optB86b-vdW predicts that a 3-layer stack of WS2 in AbA BcB AbA stacking (sites lettered from the bottom, anions in capitals) (remark: not checked against measurements) has a VBM relative to the vacuum level above of -5.363 eV and a vacuum-aligned CBM (top-side vacuum reference) of -4.117 eV. CCSD(T)//ωB97X-D3(BJ) gives the gas-phase dissociative ionization e⁻ + ReO3Me → ReO3 + CH3⁺ + 2 e⁻ (remark: not checked against measurements) an Eth (thermochemical, 0 K) of 13.23 eV. HSE06 ΔSCF on r2SCAN+rVV10 geometries predicts that a C atom (bonded to 3 H and N; one of 8 alike) of intact adsorbed Hf(NMe2)4 on fluorinated monoclinic HfO2(-111), with 18.3 F per nm² (coverage 0.76 per nm²) (remark: not checked against measurements; the surface is metastable, as it has a lower form; a bond of the surface opens) has a C 1s binding energy shift relative to C bonded to 3 H and one N in gas-phase TDMAH of 1.53 eV. rev-vdW-DF2 predicts that the reaction Mo(cyclo[CCHCHCHCHCH])* → Mo* + cyclo[CCHCHCHCHCH]* on Si-terminated Mo3Si(110) (remark: this method puts whole depositions too far uphill) has a reaction energy with each species adsorbed separately of 1.49 eV. HSE06 on r2SCAN geometries predicts that an In atom (bonded to 6 O at 2.10 to 2.35 Å) in amorphous In-Ga-Zn-O (In:Ga:Zn = 2:1:1) (quenched, defect-free, sample ID 5) (remark: such values missed their lab check, which had only other elements; a learned potential made the glass; the sign means little, as η is near 1) has a quadrupole coupling constant C_Q of ¹¹⁵In of 220 MHz. detailed balance with unit sticking on optB88-vdW//rev-vdW-DF2 predicts that iPr-dad adsorbed on Al/Ni-terminated NiAl(110) (iPr-dad: 1,4-diisopropyl-1,4-diazabutadiene) (remark: the same calculation in rev-vdW-DF2 missed its lab check on binding energies) has a lg(k_des/s⁻¹) at T = 200 °C of -3.8, a lg(k_des/s⁻¹) at T = 300 °C of 0.2 and a lg(k_des/s⁻¹) at T = 400 °C of 3.0. r2SCAN gives interstitial H next to interstitial O in bixbyite In2O3 (space group Ia-3) (charge -1, atom: In with 6 O at 2.03 to 2.22 Å, 4.2 Å from the defect) a net Bader charge on In in the ground state of 1.93 e and a Bader charge difference Δq of In (defective minus pristine crystal) of -0.01 e. r2SCAN+rVV10 predicts that a short-circuited ZrB₂(0001)/Hf₀.₅Zr₀.₅O₂(001)/ZrB₂(0001) capacitor with a polar Pca2_1 film and B-terminated electrodes (idealized single-domain stack with sharp interfaces, ordered alloy film of 8 cation planes, its in-plane lattice imposed on ZrB₂ (AlB₂ prototype), polarization taken as the change from cubic fluorite) (remark: not checked against measurements) has a zero-field Pz of the mid-film structure (cubic fluorite reference) of 62.8 μC cm⁻², an electric displacement at the centre of the film of 63.8 μC cm⁻², a through-thickness strain in the middle of the film relative to bulk strained to the same in-plane lattice of -0.6 % and a bulk value of the average out-of-plane cation–anion polar shift of 0.29 Å. unimolecular rate theory on CCSD(T)//PBE0-D3(BJ) predicts that gaseous cyclo[CH(CH2CH3)CH2CH2CH2CH2CH2] (10 Pa in N₂ diluent (100 Pa)) (remark: the same calculation in ωB97M-V missed its lab check on main-group rates; faster routes may be missing) has a decadic logarithm of the maximum total rate coefficient for single-step unimolecular decomposition in s⁻¹ at 100 °C of -30.5, a decadic logarithm of the maximum total rate coefficient for single-step unimolecular decomposition in s⁻¹ at 200 °C of -19.7, a decadic logarithm of the maximum total rate coefficient for single-step unimolecular decomposition in s⁻¹ at 300 °C of -12.6, a decadic logarithm of the maximum total rate coefficient for single-step unimolecular decomposition in s⁻¹ at 400 °C of -7.7 and a temperature at which the maximum estimate of the total one-step unimolecular dissociation rate reaches 0.01 s⁻¹ of 570 °C. LAK with a full core hole on r2SCAN geometries gives an O atom (of a hydroxyl; neighbours Ga at 1.89 Å (which has 4 O), In at 2.17 Å (6 O); H at 0.994 Å; 0.99 Å from the defect) at interstitial H (charge +1; as a hydroxyl; nearest metals Ga at 2.4 Å, In at 2.5 Å, Ga at 2.7 Å, Ga at 2.8 Å and In at 3.2 Å) in amorphous In-Ga-Zn-O (In:Ga:Zn = 2:2:1) (remark: such values missed their lab check; a learned potential made the glass) a change in oxygen K-edge X-ray absorption onset energy from that of the same atom without the defect of 1.54 eV and an O K-edge absorption centroid shift relative to the same atom without the defect of 1.02 eV. HSE06 on r2SCAN geometries gives a Zn atom (bonded to 4 O at 1.90 to 2.06 Å) in amorphous InGaZnO₄ with a low mass density of 5.53 g cm⁻³ (quenched, defect-free, sample ID 2) (remark: such values missed their lab check; a learned potential made the glass) a nuclear quadrupole coupling constant C_Q of ⁶⁷Zn of -26.8 MHz. r2SCAN+rVV10 gives a free-standing (110) film of 7 cation layers cut from polar orthorhombic (Pca21) Hf0.5Zr0.5O2 (polar axis c, Hf and Zr in alternate planes, bare) (remark: not checked against measurements) a distance between cation planes 1 and 2, counting from the side with the higher vacuum potential of 1.831 Å, a distance between cation planes 2 and 3, counting from the side with the higher vacuum potential of 1.670 Å, a distance between cation planes 3 and 4, counting from the side with the higher vacuum potential of 2.046 Å, a distance between cation planes 4 and 5, counting from the side with the higher vacuum potential of 1.532 Å, a distance between cation planes 5 and 6, counting from the side with the higher vacuum potential of 2.206 Å and a distance between cation planes 6 and 7, counting from the side with the higher vacuum potential of 1.308 Å.